Computed values

InGa2P2As (I-4m2), at 1.5 GPa; GFN1-xTB (tight binding); lowest optical phonon at the zone centre (negative if imaginary) 59.40 cm⁻¹
TiZrHfSe6 (P312, no. 149), P = 1 GPa; rVV10; lowest optical phonon at the zone centre (negative if imaginary) 59.04 cm⁻¹
InTi8 (I4/mmm, no. 139); DFT (PBEsol); lowest optical phonon at the zone centre (negative if imaginary) 112.3 cm⁻¹
Nb2W3 (R-3m); PET-OMAD-S (machine-learned potential); lowest optical phonon at the zone centre (negative if imaginary) 146.1 cm⁻¹
SnBr4 (I-42m); rev-vdW-DF2; lowest optical phonon at the zone centre (negative if imaginary) 39.91 cm⁻¹
GaIr2Hf (I4/mmm, no. 139), -2.4% equibiaxial strain in (001); HSE06 hybrid DFT; lowest optical phonon at the zone centre (negative if imaginary) 127.3 cm⁻¹
CdCuAgSiTe4 (I-4, no. 82), +2% equibiaxial strain in (110); DFT (PBEsol); lowest optical phonon at the zone centre (negative if imaginary) 34.53 cm⁻¹
Cs3FrBr4 (Cmmm, no. 65); r²SCAN+D3(BJ)-ATM; lowest optical phonon at the zone centre (negative if imaginary) 20.24 cm⁻¹; mean electronic relative permittivity 2.494; long-wavelength refractive index (mean over directions) 1.579